Computed values

At the r²SCAN molecular dynamics level, the O primary knock-on atom (PKA) in HfO2 (hafnium(IV) oxide) (monoclinic baddeleyite structure, axes a < b < c, β = 99°, bonded to 4 Hf, 192-atom cell at 0 K, kicked about 3° off the line of one of its bonds, towards that neighbour, 3° from pointing at a bonded neighbour, 53° from the c axis, on a line that passes 0.1 Å from the Hf atom 2.1 Å ahead, one trajectory after a recoil of 35.7 eV) shows a number of hafnium vacancies remaining of 0.00, a number of oxygen vacancies remaining of 1, a final N_int + N_off-site + N_antisite of 2, a like-atom replacement count of 1 and a distance between the initial and final positions of the primary knock-on atom (PKA) of 4.4 Å.